Simulation summary

Within PBE, tetragonal BaNi2As2 (space group I4/mmm) is found to have an electronic DOS in a window of about ±0.4 eV centered on the Fermi energy of 0.752 states/eV per atom. CoCu₃ (space group No. 166) was studied in PBEsol, where its formation energy per atom equals 0.08 eV/atom. Within LDA, a neutral hydrogen interstitial in beta-Ge₃N₄ (28-atom cell, N-rich) (remark: doubtful: it includes the strain energy of another functional's geometry) is found to have a ΔEf of 1.75 eV. Within PBEsol, Pb₄Sn₂Sb₂O₁₃ (space group No. 44) is found to have a crystal density of 8.438 g/cm^3, a mean NN distance of 2.080 Å, a cell parameter a of 7.472 Å, a unit cell dimension b of 7.532 Å, a lattice constant c of 10.61 Å and an average bond length from Sn to its 6 closest atoms of 2.072 Å.